Calculated properties

rhombohedral Ge6H12N3OP (R3m, rhombohedral)
functional: r2SCAN+rVV10
cell volume per atom: 13.2 Å^3/atom

PbHfN2 (P4/nmm)
functional: PET-OMat-S (machine-learned potential)
cell volume per atom: 16.4 Å^3/atom